Compound	Symmetry	System	Method	Remark	Result
TiO2 in the rutile structure with Nd on 1 of the Ti sites and H on 1 of the interstitial sites in 16 formula units	-	lowest arrangement found, stress-free, space group P1, the ideal rutile cell's axes a ≤ b	r2SCAN+rVV10	not checked against measurements; the rutile cell is partly reconstructed; the rutile cell can't hold a distortion that may lower it; undoped rutile TiO2 comes out much too soft; includes local shifts around the defects	site-averaged Ti polar displacement δa 0.006 Å; mean polar displacement Δ_Ti along b 0.030 Å; mean polar displacement Δ_Ti along c 0.033 Å
amorphous In-Ga-Zn oxide (In:Ga:Zn = 1:4:1)	-	Ga atom (bonded to 6 O; 2.66 Å from the defect) at interstitial H (charge -1; as a hydroxyl; nearest metals Ga at 2.3 Å, Ga at 2.5 Å, Ga at 2.5 Å, Ga at 2.6 Å and Ga at 2.7 Å)	r2SCAN meta-GGA	not checked against measurements; a learned potential made the glass; it may ionize in a larger cell; metals trap two of the electrons, and in HSE06 such forms are almost never as stable as charge +1; without the cell's charged background, about 0.2 eV higher per unit of positive charge; with the core hole its sign may differ	initial-state chemical shift of the Ga 1s binding energy from its mean in the defect-free film 0.13 eV; initial-state Ga 1s core-level binding energy shift relative to the same atom in the defect-free structure 0.23 eV
TaF5(ads) → TaF4(ads) + F(ads) on TaSi2(10-12) (Si termination, Cl precoverage 7.9 nm⁻²)	-	1.53 nm² cell	rev-vdW-DF2	this method missed its lab check on clean surfaces' barriers; the surface itself rearranges; the layer rearranges into a lower form than its reference; counts from the reactant's rearranged layer; the top may be too high, as its layer is in a higher form than the reactant's; may include a further rebuilding of the surface	forward activation barrier from the adsorbed reactant 1.79 eV
the reaction H2* → 2 H* on Si-terminated MnP-type RhSi(011) (axes b < a < c) precovered with 15.2 H per nm²	-	1.58 nm² cell	harmonic transition-state theory on optB88-vdW//rev-vdW-DF2	the same calculation in rev-vdW-DF2 missed its lab check on clean surfaces' barriers	log10(kf/s⁻¹) at 200 °C 5.9; log10(kf/s⁻¹) at 300 °C 6.6; log10(kf/s⁻¹) at 400 °C 7.1; lg(k_rev/s⁻¹) at 300 °C, site-normalised, unit coverages 12.5
NbBr5(ads) → NbBr4(ads) + Br(ads) on NbSi2(10-12) (Si termination, Cl precoverage 7.8 nm⁻²)	-	1.53 nm² cell	r2SCAN+rVV10//rev-vdW-DF2	the same calculation in rev-vdW-DF2 missed its lab check on clean surfaces' barriers; the layer has a lower arrangement that the search missed; the surface itself rearranges; the layer rearranges into a higher form than its reference, and a lower one may exist; it binds differently on the clean surface	ΔΔE_TS (covered − clean, each vs. gas phase) 2.65 eV
hydroxylated (-111) surface of monoclinic ZrO2 (2.3 terminal OH/nm², 2.3 bridging OH/nm², 2.3 H2O/nm²)	-	surface O atom (bonded to H and Zr, and to In of the adsorbate; accepting an H bond from O; 0.3 Å below the adsorbate-free surface's top heavy atom) beside the adsorbed product of the step O-H* + InMe3 → O-InMe2* + CH4, coverage 0.75 per nm²	r2SCAN on r2SCAN+rVV10 geometries	the product may have lower forms	ground-state Bader charge of O -1.31 e; Bader charge of O with the core hole (hole charge included) -0.85 e
TiSi2	Fddd, no. 70	suspended 1.57 nm diameter [100]-oriented nanowire, with a the shortest axis and c the longest, 66 atoms per repeat, as Ti22Si44	r2SCAN meta-GGA	partly reconstructed from the ideal cut	mean change in bond length after relaxation, relative to the as-cut structure 0.6 %; largest center-to-center distance between atoms across the nanowire 15.3 Å
reaction HBr* → Br* + H* on Al-terminated γ-TiAl(110) precovered with 7.3 Br per nm²	-	1.37 nm² cell	optB88-vdW//rev-vdW-DF2	not checked against measurements; the surface itself rearranges; an adsorbed state may be short-lived; the layer has a lower arrangement that the search missed; may include a further rebuilding of the surface	ΔEr (each adsorbed species calculated separately) -1.97 eV
wurtzite ZnO	-	Pt at the Zn position, charge -1, spin 1/2, about Cs symmetry, nucleus: O with 3 Zn at 1.90 to 2.01 Å and 1 Pt at 2.04 Å, 2.04 Å from the atom with the most spin, mean of 2 alike	HSE06 hybrid DFT	-	¹⁷O Fermi contact term -6.93 MHz; anisotropic part b of the ¹⁷O hyperfine interaction (A∥ = a_iso + 2b) -6.82 MHz; ¹⁷O quadrupolar coupling constant CQ -2.83 MHz; electric field gradient asymmetry parameter 0.49; Voronoi spin population of the atom 0.034 electrons; s contribution to the site's PAW-sphere spin magnetisation 0.001 electrons
Pt(PF3)3 adsorbate on Pt(111)	-	-	rev-vdW-DF2	some starts fell apart, so it may be short-lived	net Bader charge of the adsorbate 0.29 e; work function shift on adsorption at 1 adsorbate per 1.69 nm² -0.45 eV; top harmonic vibrational frequency of the adsorbed species 868 cm-1
single Ta_Ti substitution 2.2 Å below the (100) surface of TiN	-	-	rev-vdW-DF2	this method missed its lab check on pure metals	substitution energy E_sub (Ta on the Ti site, elemental solid reference states) 1.66 eV
Zn2SnO4 (P4122), with 6.25% of Zn replaced by Al (1.5 × 10^21 cm^-3)	-	periodic array of neutral dopants, site beside 6 O, at the undoped r2SCAN lattice, site symmetry 2, no spin-orbit coupling	LAK on r2SCAN geometries	the same calculation in HSE06 missed its lab check	calculated energy gap change of the dopant-free host with an equal number of excess electrons in a homogeneous neutralizing background -0.008 eV; shift of the absorption edge to higher energy in the dopant-free host with the same number of extra electrons in jellium 1.353 eV; optical effective mass for the same electron doping modelled by a uniform neutralising background instead of dopants 0.465 m_e; unscreened plasma frequency of the undoped host with the same number of electrons in a jellium background 2.14 eV
SnF4 (001) surface	-	reaction Sn* + 4 F* + 3 HCOOH(g) → Sn vacancy + SnF(HCOO)3(g) + 3 HF(g) at a top Sn atom (originally bonded to 6 F), 1.65 nm² cell	RPBE//r2SCAN+rVV10	r2SCAN+rVV10 missed its lab check on which materials etch	overall reaction energy per removed atom 1.56 eV
reaction cyclo[C(CH3)(Si)CHCHCHCH]* → (MeCp)* + Si* on Si-terminated ZrSi2(021) (axes c < a < b)	-	-	rev-vdW-DF2	this method missed its lab check	forward activation barrier from the adsorbed reactant 0.23 eV
beta-Ga2O3	C2/m, no. 12	interstitial Li atom paired with Be at the Ga position, in its lowest form at each charge	DD-r2SCAN	the supercell may bias an open shell's anisotropy; not checked against measurements	P_min (q = +1, EF at VBM), lowest principal value of the elastic dipole tensor Pij (P > 0 for expansion) -8.0 eV; middle of the three eigenvalues of the elastic dipole P, charge state q = +1, Fermi level pinned at the VBM, P > 0 for expansion 3.0 eV; maximum principal elastic dipole, charge +1, EF − E_VBM = 0 (positive for expansion) 9.2 eV
amorphous In-Ga-Zn oxide (In:Ga:Zn = 2:3:1)	-	O atom (bonded to 3 Ga; 3.32 Å from the defect) at interstitial H (charge -1; as H on metal; nearest metals In at 1.7 Å, Zn at 2.7 Å, Zn at 2.9 Å, Ga at 3.3 Å and Ga at 3.8 Å)	LAK on r2SCAN geometries	such values missed their lab check; a learned potential made the glass; usually not the lowest form at this charge; includes a lasting rearrangement of the glass	¹⁷O quadrupolar coupling constant C_Q 4.69 MHz
third transition state in the aqueous cleavage of the Si-P bond of Si(OH)3-PH2 (a cluster model of phosphorus-doped silicon) by OH⁻	-	3 further explicit waters, etchant at 1 mol/L, associative path; at this point: H transfer	B3LYP-D4/C-PCM	-	distance between the central Si and the leaving P 3.972 Å; imaginary frequency (absolute value) 1123 cm-1
(101)-oriented alpha-cristobalite SiO2 with 4.9 Q3 Si-OH surface sites per nm²	-	band of the umbrella of CH3 bonded to N (one mode per cell) at the reacting site after the step O-HfCl3* + MeNH2 → O-HfCl2(NHMe)* + HCl (earlier: HfCl4 binds at O-H and loses Cl as HCl), 1.6 nm² cell	rev-vdW-DF2	not checked against measurements; the product may have lower forms	integrated IR absorption intensity per cell, polarised along the surface normal 0.1 km/mol
rock salt MgO	-	Os at the Mg position, net spin 0 μB at charge 0 and 1 μB at charge -1	r2SCAN meta-GGA	this method missed its lab check	acceptor ionization energy (-1/0) 5.65 eV; acceptor level (-1/0) below Ec 0.04 eV
SrO-terminated tetragonal SrTiO3 (001), originally clean, after adsorbing 9.9 HF per square nanometre	-	1.21 nm² cell	r2SCAN+rVV10	a rebuilt layer, which a real surface needn't reach	average Bader charge before modification on lifted surface O bonded to 2 added H -1.39 e; mean Bader charge of lifted surface O bonded to 2 H from the added atoms, after modification -1.27 e; O–Sr bond length before modification, averaged over the intact back bonds of raised surface O bonded to 2 added H 2.755 Å; average post-modification O–Sr bond distance over the unbroken backbonds of lifted surface O coordinated to 2 added H 2.688 Å
antipolar orthorhombic (Pbca) Hf0.5Zr0.5O2 with Sr on 6.25% of the cation sites and compensating vacancies on 3.12% of the O sites	-	clamped to the polar phase's (111) plane at -2% biaxial strain, in its own lowest orientation, one quasi-random Hf15Zr15Sr2O62 cell	r2SCAN+rVV10	-	average Bader charge of Sr 1.60 e; average Bader charge of Hf 2.71 e; average Bader charge of Zr 2.67 e; average Bader charge of O -1.35 e
zinc blende ZnS	F-43m, no. 216	Co at the Zn position, in its lowest form at each charge	DD-r2SCAN	not checked against measurements	acceptor ionization energy (-1/0) 3.29 eV; pressure coefficient of the energy separation from the VBM up to the (0/-1) level -18 meV/GPa; linear pressure coefficient of E_CBM − ε(0/-1) 79 meV/GPa
bare (0001) surface of θ-TaN ending in an Ta layer	-	ordered monolayer of the phosphonic acid C12H27O3P (R-PO(OH)2 → RPO3H* + ½ H2, R = dodecyl), 3.84 molecules per nm², 2 per cell	optB88-vdW on rev-vdW-DF2 geometries	not checked against measurements; noisy by about 0.05 eV	bare-surface work function Φ0 5.26 eV
Cu substituting for Co at the coincidence interface of Si-terminated CoSi2(111) with bcc Ta(110)	-	one solute atom per 1.22 nm², matched at 5:8 surface cells, rotated by 24.7°, Ta strained by 0.5% and -1.5%	DFT (PBEsol)	the same calculation in r2SCAN missed its lab check; an idealized interface, with no sites tried inside the Ta; the conductor would break within itself first	Rice-Wang strengthening energy per solute atom (positive = strengthening, negative = embrittling), solute remaining on the Ta surface 0.64 eV
SiH3-GeH3 + ClO⁻ reaction in aqueous solution (Si–Ge bond oxidation, SiGe cluster model)	-	3 further explicit waters, etchant at 1 mol/L, one-step oxidation	DLPNO-CCSD(T)/CBS//B3LYP-D4 plus ωB97M-V/SMD solvation	this method missed its lab check; the change with temperature is unreliable; only the oxidant's O transfer was searched, and its Cl transfer may be much faster; ωB97M-V's barriers for Ge and SiGe are far above those from measured etch rates	log10 of the reaction rate per bond in 1/s from the Eyring equation at 80 °C with 1 M etchant 2.6
ZnMgSe2	P-4m2, no. 115	Ta at the Mg position, an ordered alloy	r2SCAN+rVV10	-	closest tantalum–selenium distance, charge state 0 2.56 Å; tantalum displacement from the lattice site in the 0 charge state 0.06 Å; closest tantalum–selenium distance, charge state -1 2.53 Å; tantalum displacement from the lattice site in the -1 charge state 0.39 Å
AlRu	Pm-3m, no. 221	random distribution of Zr on the Al sublattice, 6.1 per 100 lattice sites, or 12% of the Al sites, atoms at rest, averaged over directions	PBEsol + Kubo-Greenwood	-	residual resistivity ρ0 25.4 micro-ohm cm; residual resistivity per unit defect concentration 4.1 μΩ cm per % of sites
O interstitial near the amorphous HfO2/amorphous InGaZnO4 interface	-	0.0 Å into the amorphous HfO2 from interface 1, bonded to 2 O at charge +2, bonded to 1 Ga + 1 Hf + 1 Zn at charge -2, Fermi level at the VBM of amorphous InGaZnO4, against O2 molecules	HSE06 hybrid DFT	one site in one model; includes a wider rearrangement of the stack; the defect moves or rebonds away from this site; not checked against measurements	defect formation energy E_f for q = 0 0.49 eV; defect formation energy E_f for q = -1 3.61 eV
Ge4SeS3	P-1	interstitial Au, an ordered alloy	DD-RSH-CAM	a lower state may be missing; spin-orbit coupling matters here, and is left out; less sure for a partly filled d or f shell; this method missed its lab check	transition level (-1/+1) above Ev 1.10 eV; transition level (-1/+1) below Ec 0.47 eV
hydroxylated m-HfO2(-111) with 2.3 terminal and 2.3 bridging OH groups per nm²	-	band of the antisymmetric deformation of CH3 bonded to In (4 modes per cell) at the reacting site after the step O-H* + InMe3 → O-InMe2* + CH4, 1.3 nm² cell	DFT (PBEsol)	such values missed their lab check in r2SCAN+rVV10; another conformer than in r2SCAN+rVV10; noisy force constants; the product may have lower forms	intensity-weighted average harmonic wavenumber 1391 cm-1
Ta4N5	I4/m	H trapped at a vacancy of N, the lowest of the inequivalent N sites, H next to 5 Ta, including the vacancy's formation, H taken from H2 gas, removed N referred to the pure element	PBEsol on rescaled r2SCAN geometries	not checked against measurements	solution energy without ZPE correction 2.66 eV; dissolution energy with r2SCAN zero-point correction 2.70 eV
zinc-blende SiGe	F-43m	Fe on Si's site, an ordered alloy, charge 0, spin 2, about C3v symmetry, nucleus: Si with 4 Ge at 2.40 to 2.42 Å, 3.88 Å from the atom with the most spin, mean of 3 alike	r2SCAN on HSE06 geometries	a mean over unlike nuclei or directions; the isotropic part lacks core polarization	isotropic HFCC of ²⁹Si -3.30 MHz; axial spin-dipolar term b of the ²⁹Si A-tensor (A∥ = a_iso + 2b) -0.20 MHz